When a freestanding sheet of ordered Hf₀.₅Zr₀.₅S₀.₅Se₁.₅ (Cm) (3L) is calculated with rVV10, the cleavage energy is 0.40 J/m².

We ran BEEF-vdW on Mn6Co5Ni (Immm) and found that its density of states within about 0.4 eV of the Fermi energy is 0.834 states/eV per atom, its near-EF spin polarization is 67.83 % and its maximum spin magnetic moment on a single atom is 3.036 Bohr magnetons.

When the (110) surface of CsCl-type NpAs (Pm-3m) (7.3 Å film) is calculated with r²SCAN, the density of states within about 0.2 eV of the Fermi energy is 0.831 states/eV per atom, the near-EF spin polarization is 85.15 % and the maximum spin magnetic moment on a single atom is 4.002 Bohr magnetons.

We ran HSE on the point defect Nb_{Ta} in wolframite indium tantalate (P2/c) (1 out of 4) and found that its computed largest energy gap near the Fermi level is 5.152 eV and its computed occupied-unoccupied gap is 5.152 eV.

When the point defect V_{Si}[0] (next to 4 Ge) in Ge₁₀Si₃C₃ (P3m1) (48 atoms per supercell) is calculated with HSE (remark: doubtful: a label or description may not fit the structure that was computed), the density of states within about 0.4 eV of the Fermi energy is 0.143 states/eV per atom.

When the (010) facet of NiCu₂Sn₄ (C2/m) (slab thickness = 8.2 Å) is calculated with HSE12 (remark: doubtful), the density of states within about 0.2 eV of the Fermi energy is 0.363 states/eV per atom.

We ran HSE on the (112̄0) facet of Pb₃SnO₆ (R3̄) (slab thickness = 5.9 Å) and found that its IP is 5.87 eV.

When Mn₂SnF₆ (P3̄1m) is calculated with r²SCAN, the maximum spin magnetic moment on a single atom is 4.427 Bohr magnetons.

We ran SevenNet-0 (machine-learned potential) on Hf2ScPdCu2Zn3 (Amm2) and found that its cell volume per atom is 16.6 Å³/atom.

We ran r²SCAN on Zn₂Cr₃O₈ (C2/m) and found that its formation enthalpy is -1.96 eV atom⁻¹.

When SrPdSb (I4₁md) is calculated with r²SCAN+D3(BJ), the density of states within about 0.4 eV of the Fermi energy is 0.414 states/eV per atom.

We ran r²SCAN+D3(BJ) on the point defect Hf_{Mg} in wurtzite magnesium telluride (1 out of 18) and found that its ΔE_sub is 3.00 eV.